NaCuZrS3 (Pnma) by r²SCAN → volume 20 Å³ per atom
Cu2CdSiSe2S2 (Pmn21) by HSE06 → calculated band gap 1.8 eV
NbICl3 (Immm, orthorhombic) by r2SCAN+rVV10 → lattice thermal conductivity along a at 300 K by the Boltzmann equation in r2SCAN 3.64 W/(m K), lattice thermal conductivity along b at 300 K by the Boltzmann equation in r2SCAN 0.63 W/(m K), lattice thermal conductivity along c at 300 K by the Boltzmann equation in r2SCAN 0.41 W/(m K), free path beyond which half of the heat is carried at 300 K by the Boltzmann equation in r2SCAN 9.5 nm, mean lattice thermal conductivity with one isotope of each element at 300 K by the Boltzmann equation in r2SCAN 1.57 W/(m K), share of the heat-carrying phonons' scattering that is by four-phonon collisions at 300 K by the Boltzmann equation in r2SCAN 25.8 %
BaPt2In5 (Immm) by Eliashberg theory (on r2SCAN's linear response, with PBEsol's spin-orbit correction) → Sommerfeld coefficient γ in r2SCAN, with any correction for spin-orbit coupling 6.64 mJ/(mol K²), superconducting temperature by anisotropic Eliashberg theory in r2SCAN, with any correction for spin-orbit coupling 0.0 K, electron-phonon coupling λ 0.301, superconducting temperature by isotropic Eliashberg theory in r2SCAN, with any correction for spin-orbit coupling 0.0 K, product of λ and the phonons' mean square energy in r2SCAN, with any correction for spin-orbit coupling 36 meV², logarithmic mean energy of the phonons that couple 8.9 meV